Simulation summary

Formula & Symmetry & System & Theory & Remark & Result \\
\hline
Ga6Se5S & - & Te substituting for Se (site 4 of 5) in a sheet, 1 in 15 & PBEsol & doubtful & ionization potential 5.90 eV \\
Au12AgIn3 & Amm2 & neutral Au vacancy (site 2 of 6), 32-atom cell, from the pure elements & r2SCAN & - & defect formation energy 0.34 eV \\
SnSi7Ge8 & Pmm2 & neutral Si vacancy (site 3 of 5), 32-atom cell & HSE06 & - & calculated gap between filled and empty levels 0.000 eV \\
HfSnSe2Te2 & P-3m1 & V substituting for Hf, 1 in 4 & HSE06+D3(BJ) & - & largest spin moment on one atom 1.912 μB \\